DFT results

gas-phase dissociation Te(SiMe3)⁻ → Te + SiMe3⁻ / ωB97M-V//ωB97X-D3(BJ) (remark: not checked against measurements) / dissociation energy at 0 K 4.18 eV
non-crystalline InGaZnO4, O atom (neighbours Ga at 1.82 Å (which has 4 O), Ga at 1.84 Å (5 O), Zn at 2.10 Å (4 O)), no defects, quench #2, broadening = 1 eV, energy calibrated to expt. ZnO peak / LAK with a full core hole on r²SCAN geometries (remark: not checked against measurements; a learned potential made the glass) / peak cross-section of the O K-edge absorption (1st of 3 peaks) 1.34 Mb / peak cross-section of the O K-edge absorption (2nd of 3 peaks) 0.66 Mb / peak cross-section of the O K-edge absorption (3rd of 3 peaks) 0.47 Mb